Computed values

Crystal & Symmetry & Case & Method & Remark & Isotropic ⁷³Ge hyperfine coupling a [MHz] & Axial ⁷³Ge hyperfine coupling b (A∥ = a + 2b) [MHz] \\
\hline
rutile GeO$_{2}$ & P4$_{2}$/mnm, no. 136 & $\mathrm{Ga_{Ge}}$–$\mathrm{Ga_{Ge}}$ pair, charge 0, spin 1, about Cs symmetry, nucleus: Ge with 6 O at 1.82 to 1.93 Å, 1.93 Å from the atom with the most spin & HSE06 & the isotropic part lacks core polarization & 4.72 & 0.14 \\
diamond-cubic Ge & - & $\mathrm{Mg_{Ge}}$ center, at the measured lattice, charge -1, spin 1/2, about Cs symmetry, nucleus: Ge with 4 Ge at 2.45 Å, 3.89 Å from the atom with the most spin & r2SCAN on HSE06 geometries & not fully relaxed; probably depends on the cell's size; sensitive to the k-mesh; the isotropic part lacks core polarization & -3.56 & -1.73 \\
zinc-blende SiGe & F-43m & Pd on Si's site, an ordered alloy, charge -1, spin 1/2, about C1 symmetry, nucleus: Ge with 3 Si at 2.36 to 2.40 Å and 1 Pd at 2.39 Å, 2.39 Å from the atom with the most spin & PBEsol on HSE06 geometries & not the lowest state that a search found; the ground state is unsure; sensitive to the k-mesh; rough, as it's sensitive to the k-mesh; the isotropic part lacks core polarization & -12.6 & -2.88 \\
monoclinic Ga$_{2}$O$_{3}$ & - & $\mathrm{O_{i}}$–$\mathrm{Ge_{Ga}}$ pair, charge 0, spin 1/2, on the Ga site with 4 O at a mean 1.84 Å, about C1 symmetry, nucleus: Ge with 5 O at 1.79 to 1.88 Å, part of the defect, 1.88 Å from the atom with the most spin & HSE06 & this charge is never the stable one; the isotropic part lacks core polarization & 9.68 & -0.34 \\
C & Fd-3m, no. 227 & $\mathrm{Mg_{C}}$–$\mathrm{Ge_{C}}$ pair, charge -1, spin 1/2, about Cs symmetry, nucleus: Ge with 4 C at 1.86 to 2.01 Å and 1 Mg at 2.25 Å, part of the defect, 2.01 Å from the atom with the most spin & DD-PBE0 on HSE06 geometries & the isotropic part lacks core polarization & -10.6 & -1.26 \\
bixbyite Y$_{2}$O$_{3}$ & - & $\mathrm{Ge_{Y}}$–$\mathrm{Al_{Y}}$ pair, charge 0, spin 1/2, on the Y site with 6 O at a mean 2.28 Å and the Y site with 6 O at a mean 2.28 Å, about C1 symmetry, nucleus: Ge with 3 O at 1.82 to 1.89 Å, part of the defect and with the most spin & HSE06 & this charge is never the stable one; the isotropic part lacks core polarization & -808 & -16.9 \\
wurtzite AlN & P63mc & Ga on Al's site next to Ge on Al's site, charge 0, spin 1/2, about Cs symmetry, nucleus: Ge with 4 N at 1.96 to 1.99 Å, part of the defect and with the most spin & HSE06 & this charge is never the stable one; the isotropic part lacks core polarization & -549 & -8.58 \\
α-Al$_{2}$O$_{3}$ & - & $\mathrm{Y_{Al}}$–$\mathrm{Ge_{Al}}$ pair, charge 0, spin 1/2, about C3 symmetry, nucleus: Ge with 6 O at 1.98 to 2.12 Å, part of the defect and with the most spin & r2SCAN on HSE06 geometries & this charge is never the stable one; the isotropic part lacks core polarization & -1607 & -0.54 \\